At the DD-RSH-CAM level, vanadium (V, which isn't a vacancy) on B's site in Al7BN8 (Cm) (an ordered alloy) shows a nearest-neighbour V–N distance, charge state -1 of 2.12 angstrom and a Δr(V) from the lattice site, q = -1 of 0.22 angstrom.